Calculated properties

crystal, system, theory, remark, result
hydroxylated hexagonal La2O3(0001) (10.0 OH/nm²), "tricarbonyl(2,3-dimethylbutadiene)ruthenium adsorbed, 1.20 nm² cell, gas at 10 Pa", transition-state theory on r²SCAN+rVV10, "not checked against measurements; the slab has a lower form; the surface has many forms, and lower ones may exist", "lg θeq for molecular adsorption at 250 °C, with no reactions considered -6.7"
bare TiN(100) surface, "Mo(CO)6 adsorbed on a full inhibitor layer of trichloro(propyl)silane (bound by Si(nPr)Cl3 → SiC3H7Cl2* + Cl*; 1.7 per nm²), 1.78 nm² cell, gas at 10 Pa", transition-state theory on optB88-vdW//r²SCAN+rVV10, not checked against measurements; with estimated vibrations, "lg θeq for molecular adsorption at 250 °C, with no reactions considered -3.7"
bare W(110), "HfCl4 adsorbed on a full inhibitor layer of phenylphosphonic acid (bound by PhPO3H2 → PC6H6O3* + ½ H2; 2.0 per nm²), less one molecule per cell,, 1.48 nm² cell, gas at 10 Pa", transition-state theory on rev-vdW-DF2//r²SCAN+rVV10, not checked against measurements; with estimated vibrations, "lg θeq for molecular adsorption at 250 °C, with no reactions considered 0.0"
pristine Cu(111), "bis(ethylcyclopentadienyl)ruthenium adsorbed on a full inhibitor layer of isopropanol (bound by iPrOH → C3H7O* + ½ H2; 3.4 per nm²), less one molecule per cell,, 1.48 nm² cell, gas at 10 Pa", transition-state theory on optB88-vdW//r²SCAN+rVV10, not checked against measurements; with estimated vibrations, "lg θeq for molecular adsorption at 250 °C, with no reactions considered -4.2"
non-crystalline SiO2 with 4.1 surface OH groups per square nanometer, "tetrakis(dimethylamido)hafnium adsorbed on a full inhibitor layer of octylphosphonic acid (bound by OctPO3H2 + OH* → PC8H18O3* + H2O; 4.1 per nm²), 1.45 nm² cell, gas at 10 Pa", transition-state theory on optB88-vdW//r²SCAN+rVV10, not checked against measurements; one patch of a glass that a learned potential made; the slab has a lower form; with estimated vibrations, "lg θeq for molecular adsorption at 250 °C, with no reactions considered -5.5"
pristine Ru(0001), "Si(NCO)4 adsorbed, 1.01 nm² cell, gas at 10 Pa", transition-state theory on optB88-vdW//r²SCAN+rVV10, not checked against measurements, "lg θeq for molecular adsorption at 250 °C, with no reactions considered 0.0"
amorphous Al2O3 with 7.2 × 10¹⁴ F atoms/cm², "tetrakis(tert-butoxo)hafnium adsorbed, 2.22 nm² cell, gas at 10 Pa", transition-state theory on rev-vdW-DF2//r²SCAN+rVV10, not checked against measurements; includes a rearrangement of the surface; one patch of a glass that a learned potential made; the slab has a lower form, "lg θeq for molecular adsorption at 250 °C, with no reactions considered -0.1"
pristine Ir(111), "bis(ethylcyclopentadienyl)ruthenium adsorbed, 1.02 nm² cell, gas at 10 Pa", transition-state theory on optB88-vdW//r²SCAN+rVV10, not checked against measurements; crowded by its periodic images; the adsorbed molecule has a nearly broken bond, "lg θeq for molecular adsorption at 250 °C, with no reactions considered 0.0"
amorphous Si3N4 with 4.3 NH2 and 4.3 NH per nm², "tricarbonyl(trimethylenemethane)ruthenium adsorbed on a full inhibitor layer of phenol (bound by phenol → C6H5O* + H*; 1.7 per nm²), less one molecule per cell,, 1.16 nm² cell, gas at 10 Pa", transition-state theory on rev-vdW-DF2//r²SCAN+rVV10, not checked against measurements; one patch of a glass that a learned potential made; the slab has a lower form; with estimated vibrations, "lg θeq for molecular adsorption at 250 °C, with no reactions considered -8.2"
amorphous HfO2 with 6.7 × 10¹⁴ F atoms/cm², "tetrakis(ethylmethylamido)hafnium adsorbed, 1.19 nm² cell, gas at 10 Pa", transition-state theory on HSE06-D3(BJ)//r²SCAN+rVV10, not checked against measurements; crowded by its periodic images; one patch of a glass that a learned potential made; the slab has a lower form, "lg θeq for molecular adsorption at 250 °C, with no reactions considered 0.0"
disordered RuO2 on Ru(0001) with an OH density of 3.8 nm⁻² (ruthenium native-oxide model), "bis(ethylcyclopentadienyl)ruthenium adsorbed on a full inhibitor layer of acetic acid (bound by AcOH + OH* → C2H3O2* + H2O; 3.8 per nm²), 1.57 nm² cell, gas at 10 Pa", transition-state theory on r²SCAN+rVV10, not checked against measurements; one patch of a glass that a learned potential made; with estimated vibrations, "lg θeq for molecular adsorption at 250 °C, with no reactions considered -3.7"
bare c-TaN(100) (distorted), "tetrakis(dimethylamido)hafnium adsorbed on a full inhibitor layer of 3-hexyne (bound by hexyne → C6H9* + ½ H2; 3.2 per nm²), less one molecule per cell,, 1.54 nm² cell, gas at 10 Pa", transition-state theory on optB88-vdW//r²SCAN+rVV10, not checked against measurements; its electronic state is in doubt; the ideal slab's distortion is peculiar to this cell; with estimated vibrations, "lg θeq for molecular adsorption at 250 °C, with no reactions considered -4.2"
Si(110) slab with one H adsorbed on each Si atom of the top layer, "methoxo(methyl)bis(methylcyclopentadienyl)hafnium adsorbed, 1.25 nm² cell, gas at 10 Pa", transition-state theory on r²SCAN+rVV10, not checked against measurements, "lg θeq for molecular adsorption at 250 °C, with no reactions considered -9.6"
bare Mo(110), "AlCl3 adsorbed on a full inhibitor layer of butanethiol (bound by BuSH → C4H9S* + ½ H2; 5.9 per nm²), less one molecule per cell,, 1.54 nm² cell, gas at 10 Pa", transition-state theory on rev-vdW-DF2//r²SCAN+rVV10, not checked against measurements; it binds more strongly between the inhibitors; with estimated vibrations, "lg θeq for molecular adsorption at 250 °C, with no reactions considered -8.9"
amorphous WO3 with 4.1 OH per nm² (a model of tungsten's native oxide), "MoCl5 adsorbed on a full inhibitor layer of acetic acid (bound by AcOH + OH* → C2H3O2* + H2O; 3.4 per nm²), 1.46 nm² cell, gas at 10 Pa", transition-state theory on r²SCAN+rVV10, not checked against measurements; one patch of a glass that a learned potential made; with estimated vibrations, "lg θeq for molecular adsorption at 400 °C, with no reactions considered -6.6"
m-ZrO2(-111) hydroxylated with 4.5 bridging OH nm⁻², "(benzene)(1,3-cyclohexadiene)ruthenium adsorbed, 1.33 nm² cell, gas at 10 Pa", transition-state theory on r²SCAN+rVV10, not checked against measurements, "lg θeq for molecular adsorption at 250 °C, with no reactions considered -5.5"